Compound & Space group & Theory & Result \\
\hline
YScCuGa & F4̄3m, #216 & r2SCAN & average net Bader charge per Y atom 1.53 e; average net Bader charge per Sc atom 1.47 e; average net Bader charge per Cu atom -1.26 e; average net Bader charge per Ga atom -1.74 e \\
Mg₂Au₃Al₅ & Cmc2₁, #36 & r2SCAN & average net Bader charge per Mg atom 1.61 e; average net Bader charge per Au atom -3.35 e; average net Bader charge per Al atom 1.37 e \\